With transition-state theory on rev-vdW-DF2//r2SCAN+rVV10, we obtain for the reaction [C2H3O2]* + Ru(PhEt)(Et-chd) → [C2H3O2]Ru(PhEt)* + Et-chd (Ru(PhEt)(Et-chd) = (1-ethyl-1,4-cyclohexadiene)(ethylbenzene)ruthenium) at a full inhibitor layer of acetic acid (bound by AcOH + OH* → C2H3O2* + H2O; 3.4 per nm²), less one molecule per cell, on amorphous SiO2 with 4.1 OH per 100 Å² of surface (at a gas pressure of 10 Pa, in a 1.45 nm² simulation cell) (remark: not checked against measurements; crowded by its periodic images; from a constrained structure, not a true saddle; one patch of a glass that a learned potential made; the products lie above the transition state; the slab has a lower form; with estimated vibrations) a lg(r_net / s⁻¹) per site, competing pathways excluded, T = 150 °C of -24.8, a lg(r_net / s⁻¹) per site, competing pathways excluded, T = 250 °C of -20.5 and a lg(r_net / s⁻¹) per site, competing pathways excluded, T = 350 °C of -17.5.